First-principles data

At the r²SCAN level, an As dangling bond with one As, one Ga and one In back-bond near the Al$_{2}$O$_{3}$/As-terminated In$_{0.5}$Ga$_{0.5}$As(001) interface (0.9 Å into the In0.5Ga0.5As from interface 1, the upper As-terminated (001) face of In0.5Ga0.5As against Al2O3) (remark: one site in one model; one charge is only metastable; the carrier is trapped on other atoms nearby; the same calculation in HSE06 failed its lab check on Si and SiC) shows a trap energy E$_{T}$ − E$_{V}$ for the 0/-1 transition, with respect to the In$_{0.5}$Ga$_{0.5}$As valence band of -0.07 eV.